CoWP [Pnma], (010) surface, 7.4 Å film
functional: rev-vdW-DF2
workfunction: 5.07 eV

ordered In₀.₅Ga₀.₅Te(112̄0) [R3̄m], 8.5 Å thick
functional: r2SCAN+rVV10
workfunction: 4.76 eV

tetragonal Heusler FeRh₂Sb(100), 8.1 Å thick
functional: revPBE
workfunction: 4.32 eV

PdNiGeSi, (100) slab, approximately 8 Å thick, indexed in the ordered unit cell, with Pt on the outermost Ge sites
functional: DFT-r2SCAN
workfunction: 4.88 eV

TiPdSi2 [Pmc21], (110) surface, 8.8 Å film
functional: DFT-PBEsol
workfunction: 4.55 eV

CaMnBi₂(100) [P4/nmm], 9.1 Å thick
functional: DFT-r2SCAN
remark: not the ground state
workfunction: 3.80 eV

Ti₅VN₆(100) [C2/m], 12.6 Å thick
functional: DFT-r2SCAN
workfunction: 2.88 eV

CuSb₂GaSe₅ [P3m1], atomically thin sheet, 1-layer slab
functional: PBE+D3(BJ)
remark: doubtful
workfunction: 4.54 eV

FeSi-type RuSi(001), 7.0 Å thick
functional: SCAN
workfunction: 4.75 eV

CoNi₄Si₁₀(100) [C2/m], 11.0 Å thick
functional: DFT-PBE
workfunction: 4.78 eV

CuS₂(001) [Pa3̄], 11.4 Å thick
functional: DFT-PBEsol
workfunction: 5.15 eV

ordered NiGaS₂Br₀.₅Cl₁.₅, atomically thin sheet
functional: DFT-PBEsol
workfunction: 5.66 eV

ordered Zr₀.₅Ti₀.₅Se₂ [P2/m], atomically thin sheet, N = 3 layers
functional: DFT-r2SCAN
remark: doubtful
workfunction: 5.44 eV

Pt₂Si(010) [Pnma], 7.3 Å thick
functional: DFT-PBE
workfunction: 4.82 eV
measured: Pt2Si (I4/mmm): work function = 5.6 eV

rutile VO₂(001) [P4₂/mnm], 6.8 Å thick
functional: DFT-PBEsol
workfunction: 4.48 eV
measured: VO2 (P21/c): work function = 4.81 eV

NbWS₄ [Cm], atomically thin sheet, N = 2 layers
functional: r2SCAN+rVV10+SOC
workfunction: 6.12 eV